Calculated properties

Crystal, Theory, Remark, Reaction threshold energy from thermochemistry at 0 K [eV]
dissociative electron attachment to gas-phase GeH(NH2) yielding Ge(NH2)⁻ + H, ωB97M-V//ωB97X-D3(BJ), not checked against measurements, 2.76
gas-phase dissociative ionization e⁻ + BMe2(OH2) → BMe(OH2)⁺ + CH3 + 2 e⁻, CCSD(T)//ωB97X-D3(BJ), not checked against measurements, 9.66
gas-phase dissociative electron attachment e⁻ + GaCl(NEtMe) → Ga(NEtMe) + Cl⁻, CCSD(T)//ωB97X-D3(BJ), not checked against measurements, -1.09
gas-phase dissociative electron attachment e⁻ + SiMe2(OSiMe3) → SiMe2⁻ + OSiMe3, B2GP-PLYP-D3(BJ)//ωB97X-D3(BJ), not checked against measurements, 4.28